r²SCAN predicts that Cu2InAlSe3S [P1] has a hole effective mass at 34° from the normal to the ac plane of 0.56 m₀, a m_h at 37° to [100] of 1.3 m₀ and a hole effective mass at 13° from the c axis of 2.6 m₀.
r²SCAN predicts that CaU2O7 [R-3m] has a valence-band hole effective mass within the ab plane of 1.8 m₀ and a c-axis hole effective mass of 13 m₀.
r²SCAN predicts that Li4Tb3BiS8 [R-3m] has a valence-band hole effective mass within the ab plane of 0.61 m₀ and a c-axis hole effective mass of 1.2 m₀.
r²SCAN predicts that NaThON [R-3m] has a valence-band hole effective mass within the ab plane of 0.80 m₀.
r²SCAN predicts that ordered Na0.5Li0.5F [R-3m] has a valence-band hole effective mass within the ab plane of 6.5 m₀ and a c-axis hole effective mass of 6.0 m₀.
r²SCAN predicts that CaMgSnO4 [Imma] has a m*_h,a of 1.5 m₀, a c-axis hole effective mass of 3.5 m₀ and a hole mass along the b-axis of 6.3 m₀.
r²SCAN predicts that Li4SrBr6 [Cmcm] has a hole mass along the b-axis of 1.7 m₀, a c-axis hole effective mass of 5.2 m₀ and a m*_h,a of 5.5 m₀.
r2SCAN+rVV10 predicts that KNaSnS3 [Cmcm] has a m*_h,a of 0.53 m₀, a c-axis hole effective mass of 6.5 m₀ and a hole mass along the b-axis of 29 m₀.
r2SCAN+U predicts that NaVSi2O6 [C2/c] has a c-axis hole effective mass of 7.5 m₀.
r2SCAN+U predicts that Bi6Zn3Fe4O24 [P-1] has an effective mass of holes in a direction inclined at 15° to [01−1] of 5.7 m₀, a m_h* (6° from a*) of 12 m₀ and an effective mass of holes in a direction inclined at 7° to [011] of 16 m₀.
r2SCAN+rVV10 gives C14H12BBrF4O2 [P-1] an effective mass of holes in a direction inclined at 5° to [1−1−1] of 5.4 m₀, a m_h at 9° to [100] of 9.5 m₀ and an effective mass of holes in a direction inclined at 6° to [01−1] of 39 m₀.
r²SCAN predicts that Hf2(PO4)2(SeO4) [Cc] has a c-axis hole effective mass of 2.6 m₀ and a hole mass along the b-axis of 19 m₀.
r²SCAN gives Cs2(NO2)(NO3) [Ima2] a c-axis hole effective mass of 11 m₀ and a hole mass along the b-axis of 19 m₀.
r2SCAN+rVV10 predicts that KHg5Cl11 [C2/m] has a hole mass along the b-axis of 2.1 m₀, a m_h at 6° to [100] of 5.0 m₀ and a hole effective mass at 6° from the normal to the ab plane of 10 m₀.
r2SCAN+U+rVV10 gives MnH2I4 [P-1] a m*_h,a of 0.38 m₀.
r²SCAN gives Cs3K2TlF6 [C2/m] a hole mass along the b-axis of 1.5 m₀ and a c-axis hole effective mass of 7.9 m₀.
r2SCAN+rVV10 gives Rb2PbI2Br2 [I4/mmm] a valence-band hole effective mass within the ab plane of 0.23 m₀.
r2SCAN+rVV10 predicts that C10H20N2O8 [Pc] has an effective mass of holes in a direction inclined at 10° to [101] of 6.3 m₀ and an effective mass of holes in a direction inclined at 4° to [10−1] of 41 m₀.
r2SCAN+rVV10 gives TbDyAg2Te4 [Cmm2] a c-axis hole effective mass of 0.36 m₀, a m*_h,a of 0.50 m₀ and a hole mass along the b-axis of 0.50 m₀.
r2SCAN+U predicts that Mg3Ni3PdO8 [R-3m] has a valence-band hole effective mass within the ab plane of 1.5 m₀.
r2SCAN+rVV10 gives Ba3GdScS6 [R-3c] a valence-band hole effective mass within the ab plane of 2.9 m₀ and a c-axis hole effective mass of 1.8 m₀.
r2SCAN+U gives Fe2BP3O12 [P63/m] a valence-band hole effective mass within the ab plane of 24 m₀ and a c-axis hole effective mass of 7.0 m₀.
r2SCAN+rVV10 predicts that Rb2TlCaCl5 [P4/mmm] has a valence-band hole effective mass within the ab plane of 1.1 m₀ and a c-axis hole effective mass of 1.6 m₀.
r2SCAN+U predicts that RbIn2UBr6 [R3] has a valence-band hole effective mass within the ab plane of 39 m₀.